Simulation summary

[hybrid DFT (HSE06)] 4H-carborundum, C–Ga complex (CSi–GaSi), 4H polytype, charge 0, spin 1/2, on the hexagonal site of Si and the quasi-cubic site of Si, about Cs symmetry, nucleus: C with 4 C at 1.59 to 1.68 Å, part of the defect, 1.59 Å from the atom with the most spin: smallest-magnitude principal value of the ¹³C hyperfine tensor = -15.7 MHz, principal ¹³C hyperfine coupling constant of intermediate magnitude = -18.0 MHz, largest-magnitude principal value of the ¹³C hyperfine tensor = -18.9 MHz, part of the ¹³C hyperfine constant a_iso due to core-electron spin polarization = 1.15 MHz